Computed values

amorphous Ga-Zn oxide (Ga:Zn = 5:1), H on metal at an O vacancy holding one H (charge -1; with two electrons trapped on metals) by r²SCAN (remark: such values missed their lab check, which had only other elements; a learned potential made the glass; most sites are probably less stable than at charge +1) -> arithmetic mean of the ²H C_Q magnitudes at 6 sites 0.093 MHz, min abs(C_Q) for ²H over 6 sites 0.066 MHz, magnitude of the ²H NQCC C_Q, highest of 6 sites 0.109 MHz, 1σ width of the distribution of ²H quadrupolar coupling (C_Q) magnitudes over 6 sites 0.017 MHz
beta-Ga2O3 (C2/m), Cd on Ga's site, on the 4i site with 6 O neighbours at a mean 2.00 Å, in the growth that favours it most, with chemical potentials relative to the elements of -1.51 eV for Cd and -3.57 eV for Ga by r2SCAN with HSE06 band edges (remark: not checked against measurements) -> defect formation energy at the valence band maximum (q = -1) 3.70 eV, formation energy for E_F in the middle of the band gap 1.61 eV
gaseous MgH(NMe2)⁻, doublet, anion of: (dimethylamido)hydridomagnesium by ωB97X-D3(BJ) -> zero-point vibrational energy (ZPVE) 2.302 eV
F⁻-induced Ge–Si bond scission in the SiGe model cluster GeF3-SiH3 in water, associative pathway, 3 additional explicit waters, etchant concentration 1 mol/L by ωB97M-V/C-PCM//B3LYP-D4 (remark: this method missed its lab check; no saddle was found, so a constrained structure stands in for it; in ωB97M-V/SMD it lies below a neighboring minimum, so is no barrier from that side) -> G(TS1) − G(separated reactants) for Ge–F formation at 25 °C 40.6 kJ mol⁻¹
amorphous oxide of In and Zn in the atomic ratio 1:1, O atom (bonded to 2 In and 2 Zn at 1.93 to 2.26 Å), pristine, quenched model 2 by HSE06 on r2SCAN geometries (remark: such values missed their lab check; a learned potential made the glass) -> ¹⁷O quadrupolar coupling constant C_Q 2.62 MHz
H_i in a melt-quenched a-InGaZnO4 model, dT/dt = -3 K/ps during the quench, N = 168 atoms, sample 8 by HSE06 (remark: a learned potential made the glass; not checked against measurements; the RPA puts such levels lower in energy) -> thermodynamic transition level (+1/-1) below E_C (most favorable site per charge state, only hydride configurations at q = -1) -0.80 eV, E_C − ε(+1/-1) with each charge state at its lowest-energy site -0.77 eV
third transition state in the aqueous cleavage of the Ge-O bond of GeF3-OSiH3 (a cluster model of SiGe's oxide) by H2O2 (keeping its O-O bond), 3 further explicit waters, etchant at 1 mol/L, associative path; at this point: H transfer by B3LYP-D4/C-PCM -> distance between the central Ge and the leaving O 1.921 Å, abs(ν_imag) 444 cm^-1
CoAl (Pm-3m), B trapped at a vacancy of Al, B next to 8 Co and 6 Al by PBEsol on rescaled r2SCAN geometries (remark: not checked against measurements; run without spin, though r2SCAN would give the crystal moments) -> vacancy trapping energy of interstitial boron neglecting zero-point energy (positive when trapping is favorable) 4.49 eV, B–vacancy binding energy (relative to interstitial B, positive for attraction, with r2SCAN ZPE correction) 4.59 eV
MoOI2 adsorbate on Mo(111) by detailed balance with unit sticking on r2SCAN+rVV10//rev-vdW-DF2 (remark: the same calculation in rev-vdW-DF2 missed its lab check on binding energies; a bond is so stretched that an adsorbate may be little more than its pieces) -> log10 of the thermal desorption rate constant k_des in s⁻¹ at 200 °C -62.5, log10 of the thermal desorption rate constant k_des in s⁻¹ at 300 °C -48.3, log10 of the thermal desorption rate constant k_des in s⁻¹ at 400 °C -38.4
isolated system of one neutral technetium atom and one neutral mercury atom, lowest-lying state found, central collision (b = 0), energy in the centre-of-mass frame by scalar-relativistic ωB97M-V (remark: not checked against measurements) -> internuclear separation at closest approach for E = 1000 eV 0.741 Å, internuclear separation at closest approach for E = 3000 eV 0.542 Å
gas-phase reaction GaCl2(hfac) → GaCl2 + hfac, hfac: hexafluoroacetylacetonato by CCSD(T)//PBE0-D3(BJ) (remark: not checked against measurements) -> BDE at 298 K 436.6 kJ mol⁻¹
gas-phase reaction ZrF4 → ZrF3 + F by PBE0-D3(BJ) (remark: not checked against measurements) -> BDE at 298 K 638.2 kJ mol⁻¹, reaction entropy at 298 K and 1 bar 148 J/(mol K)
gas-phase dissociative electron attachment e⁻ + RuCp(SiH3)(CO)2 → Ru(SiH3)(CO)2 + Cp⁻ by ωB97M-V//ωB97X-D3(BJ) (remark: not checked against measurements) -> thermodynamic threshold energy at 0 K 2.82 eV
α-cristobalite SiO2(101) with 4.9 single silanols per nm², C atom (in C12H33N4Ti; bonded to 3 H and N; one of 4 alike) of reacted Ti(NEtMe)4 (turned into C12H33N4Ti (with H from the slab, on O)), coverage 0.61 per nm² by r2SCAN ΔSCF on r2SCAN+rVV10 geometries (remark: not checked against measurements; other products may be lower) -> core-level C 1s binding-energy shift (relative to C bonded to 3 H and N in gaseous Ti(NEtMe)4) -0.11 eV, initial-state part of the C 1s shift (relative to C bonded to 3 H and N in gaseous Ti(NEtMe)4) 0.46 eV, final-state (screening) part of the C 1s shift (relative to C bonded to 3 H and N in gaseous Ti(NEtMe)4) -0.57 eV
chlorine-passivated Si(100)-2×1 surface with a single Cl on every dimer atom, Al atom (in C4H10Al; bonded to 2 C, and to Cl of the surface) of reacted AlEt3 (split into C4H10AlCl (with Cl from the slab, with no bond to the surface) and C2H5 (on Si)), surface coverage 0.85 nm⁻² by r2SCAN on r2SCAN+rVV10 geometries (remark: other products may be lower) -> ground-state q_Bader(Al) 2.25 e, final-state partial charge on Al from Bader analysis, including the charge of the core hole 2.24 e, adsorbate Bader electron gain in the core-hole state (overstates charge transfer) 0.37
α-SnO (P4/nmm), Br on O's site, in the growth that favours it most, with chemical potentials relative to the elements of -1.25 eV for Br and -2.93 eV for O by r2SCAN+rVV10 with HSE06 band edges + a hydrogenic model with r2SCAN's band mass (remark: an unsure finite-size correction; not converged with the cell's size; not checked against measurements) -> defect formation energy at the valence band maximum (q = 0) 2.93 eV